Calculated properties

1. free-standing (001) slab of polar orthorhombic (Pca21) ZrO2 with 6 cation layers, polar axis [001], (1×2) surface cell of 53 Å² with 2 × (OH⁻ adsorbed on the P+ surface, H⁺ on the P− surface) and 2 Al_Zr + 1 V_O, dopants at the slab center: r2SCAN+rVV10 (remark: not checked against measurements; the doped film is only metastable) dissolution energy of α-Al₂O₃ in the host, with monoclinic ZrO2 expelled 1.115 eV per Al
2. a free-standing (001) film of 6 cation layers cut from polar orthorhombic (Pca21) HfO2, polar axis c, 1×2 cell, with 2 × (OH⁻ added on the positive face and H⁺ added on the negative face), doped with 1 Al for Hf and 1 F for O per 52 Å² cell, dopants in the outermost cation layer at the polarization's negative face: one-shot HSE06 on r2SCAN+rVV10 orbitals and geometries (remark: not checked against measurements) solution energy (taking up corundum and HF and giving off monoclinic HfO2 and H2O) -1.551 eV per Al